{"formula": "BF(a) + H(a) → HF(a) + B(a) on Mo(110)", "xc": "optB88-vdW//rev-vdW-DF2", "remark": "not checked against measurements", "reaction energy (each species adsorbed separately) [eV]": 2.08}
{"formula": "reaction Al(acac)(CH3)* → Al(CH3)* + acac* on Co(0001)", "case": "acac: acetylacetonate", "xc": "r²SCAN+rVV10//rev-vdW-DF2", "remark": "this method puts whole depositions too far uphill", "reaction energy (each species adsorbed separately) [eV]": 0.55}
{"formula": "unpassivated, adsorbate-free p(2x2) Si(100) with asymmetric surface dimers", "case": "reaction SiCl4 → SiCl3* + Cl*, in-plane cell area 1.18 nm²", "xc": "HSE06-D3(BJ)//r²SCAN+rVV10", "remark": "not checked against measurements; the path was followed in a higher electronic state", "reaction energy (from the separated reactants to the adsorbed products) [eV]": -2.62}
{"formula": "a-HfO2 with a surface OH coverage of 6.7 per nm²", "case": "reaction HfCl4 → HfCl3* + Cl* at a full inhibitor layer of (dimethylamino)trimethylsilane (bound by SiMe3(NMe2) + H* → SiC3H9* + C2H7N; 2.5 per nm²), less one molecule per cell,, in-plane cell area 1.19 nm²", "xc": "r²SCAN+rVV10", "remark": "not checked against measurements; in the adsorbed product the ligand only bridges to the surface; one patch of a glass that a learned potential made", "reaction energy (from the separated reactants to the adsorbed products) [eV]": -2.22}
{"formula": "a-Ta2O5 with a surface OH coverage of 4.7 per nm²", "case": "reaction MoO2Br2 → MoO2Br* + Br*, in-plane cell area 1.27 nm²", "xc": "rev-vdW-DF2//r²SCAN+rVV10", "remark": "not checked against measurements; one patch of a glass that a learned potential made; other bonds change too; the slab has a lower form", "reaction energy (from the separated reactants to the adsorbed products, with the surface annealed) [eV]": -1.80}
{"formula": "reaction C6H6* → CHCHCHCHCHCH* on Rh(111)", "xc": "rev-vdW-DF2", "remark": "not checked against measurements", "reaction energy (each species adsorbed separately) [eV]": 0.84}
{"formula": "dissociation step *Sc(C2H4)I2 → *ScI2 + *C2H4 on the (111) facet of Al3Sc terminated by both Al and Sc", "xc": "RPBE//rev-vdW-DF2", "remark": "this method puts whole depositions too far uphill", "reaction energy (each species adsorbed separately) [eV]": 0.03}
{"formula": "step from cyclo[C(CH2CH3)(O)CCHCHCH]* and O* (initial state) to cyclo[C(CH2CH3)(O)CCCHCH]* and OH* (final state) on the Ru(10-15) facet", "xc": "RPBE//rev-vdW-DF2", "remark": "not checked against measurements", "reaction energy (each species adsorbed separately) [eV]": 0.08}
{"formula": "elementary step AlCl2F* → AlCl2* + F* at the Al/Ir-terminated (110) surface of IrAl", "xc": "optB88-vdW//rev-vdW-DF2", "remark": "this method puts whole depositions too far uphill", "reaction energy (each species adsorbed separately) [eV]": 0.70}
{"formula": "a-Al2O3 with a surface OH coverage of 7.2 per nm²", "case": "reaction [C4H10O3P]* + Mo(cht)(CO)3 → [C4H10O3P]Mo(cht)(CO)2* + CO (Mo(cht)(CO)3 = tricarbonyl(cycloheptatriene)molybdenum) at a full inhibitor layer of butylphosphonic acid (bound by BuPO3H2 + OH* → PC4H10O3* + H2O; 5.4 per nm²), in-plane cell area 1.11 nm²", "xc": "r²SCAN+rVV10", "remark": "not checked against measurements; one patch of a glass that a learned potential made; the reference layer relaxed to a lower form; the slab has a lower form", "reaction energy (from the separated reactants to the adsorbed products) [eV]": 1.91, "reaction energy (from the separated reactants to the separated products) [eV]": 1.93}
{"formula": "bare W(110)", "case": "reaction [C5H4N]* + HfCp2Me2 → Me* + [C5H4N]Hf(C5H5)2Me* (HfCp2Me2 = bis(cyclopentadienyl)dimethylhafnium) at a full inhibitor layer of pyridine (bound by pyridine → C5H4N* + ½ H2; 4.7 per nm²), 1.48 nm² cell", "xc": "rev-vdW-DF2//r²SCAN+rVV10", "remark": "not checked against measurements", "reaction energy (from the separated reactants to the adsorbed products) [eV]": 1.63}
{"formula": "conversion of adsorbed AlH3I and adsorbed TiI3 into adsorbed TiHI3 and adsorbed AlH2I on Al-terminated Al3Ti(110)", "xc": "optB88-vdW//rev-vdW-DF2", "remark": "this method puts whole depositions too far uphill", "reaction energy (each species adsorbed separately) [eV]": -0.40}